Ga2AlBAs4 (P-42m)
functional: r2SCAN meta-GGA
unit-cell parameter a: 5.470 Å
lattice constant c: 5.430 Å

CdGePAs (Cc), S substituting for P, 1 in 8
functional: r2SCAN meta-GGA
unit-cell parameter a: 8.291 Å
lattice parameter b: 8.321 Å
lattice constant c: 6.940 Å
⟨d⟩ from the doped site to its 4 NNs: 2.549 Å
ΔV/V (per-atom volumes): 1.041 %

α-PbO2, point defect Fe_Pb, 12.5% Fe
functional: r2SCAN meta-GGA
unit-cell parameter a: 4.961 Å
lattice parameter b: 5.881 Å
lattice constant c: 5.402 Å
⟨d⟩ from the doped site to its 6 NNs: 1.896 Å
ΔV/V (per-atom volumes): -4.194 %

MgHfCuZn (F-43m)
functional: r2SCAN meta-GGA
unit-cell parameter a: 6.389 Å
D_calc: 8.447 g/cc
average nearest-neighbor distance: 2.767 Å
minimum distance between any two atoms: 2.767 Å